Simulation summary

formula, space group, case, theory, result
SnZnTe2 (tin zinc telluride), P-6m2, -, HSE06@PBE, calculated lowest direct bandgap 0.938 eV
HfCoSi, F-43m, -2.25% biaxial strain in the (110) plane, revPBE, D(E) averaged from about 0.2 eV below to about 0.2 eV above E_F 1.433 states/eV per atom; Fermi velocity averaged over the Fermi surface 1.744 10⁵ m/s; spin polarization around the Fermi energy -21.40 %; maximum atom-resolved spin moment 0.320 μ_B
B4N3As, Pmm2, (100) in-plane biaxial strain of +0.5%, MACE-MPA-0 (machine-learned potential), V/N 7.8 Å³ per atom
NaFeP2S7, C2, -, PBE, ΔE_f -0.38 eV atom⁻¹